First-principles data

low-density a-InGaZnO₄ (ρ = 5.24 g/cm³), In atom (bonded to 5 O; 3.38 Å from the defect) at interstitial H (charge +1; as a hydroxyl; nearest metals Ga at 2.5 Å, Zn at 2.5 Å, Zn at 2.9 Å, In at 3.1 Å and In at 3.4 Å) | r2SCAN meta-GGA (remark: such values missed their lab check, which had only other elements; a learned potential made the glass) | ¹¹⁵In quadrupolar coupling constant C_Q: -364 MHz | η (EFG): 0.81